DFT results

compound, symmetry, system, method, remark, "frequency of the lowest phonon-scattering resonance, sharp or broad, determined from scattering phase shifts [THz]"
4H-SiC, "P6_3mc, no. 186", "F at the C position, 4H, C(h) site, q = +3", r2SCAN + T-matrix, "not checked against measurements; the defect's scattering is probably a little low; a charged defect's resonance can depend on the cell's size; rough, as a distortion around the defect is nearly unstable", 3.6
α-Al2O3, R-3c, "Zn on Al's site, charge -1", PBEsol (partly with r2SCAN force constants) + T-matrix, not checked against measurements; the defect's scattering is probably a little low; a charged defect's resonance can depend on the cell's size, 4.3
MgO, Fm-3m, "interstitial F, charge -1", r2SCAN + T-matrix, not checked against measurements; the defect's scattering is probably a little low; a charged defect's resonance can depend on the cell's size, 2.5